First-principles data

Task: estimate the r2SCAN result for Sb at the Σ9 (114)[1-10] symmetric tilt grain boundary in bcc Mo (one solute atom per 0.84 nm²) (remark: not checked against measurements).
Answer: ΔE_seg,FS from substitutional bulk Mo, minimum-energy site on either fracture surface, negative if bound -3.60 eV